DFT results

Co5Fe8Pd3 [Cmm2], -3% biaxial strain parallel to (001); GGA-PBE; volume 12.1 Å³/atom
C2Nb2Sr [P2/m]; r²SCAN; volume 17.6 Å³/atom
Cs5Cd2As3 [I4/mmm]; DFT-LDA; volume 32.9 Å³/atom
Pb2ZrTiO6 [I4/m]; MACE-MPA-0 (machine-learned potential); volume 13.6 Å³/atom